DFT results

At the rev-vdW-DF2 level, the reaction Ru(dmbd)* → Ru* + dmbd* on Ru(0001) (dmbd: 2,3-dimethylbutadiene) (remark: DFT didn't follow the whole path) shows a dTS(Ru-C), breaking bond of 2.98 angstrom, a magnitude of the imaginary vibrational wavenumber at the saddle point, slab kept rigid of 49 1/cm, a net atomic Bader charges summed over the adsorbate in the transition state of -0.51 e and a ZPE correction to Ea,fwd of -0.11 eV.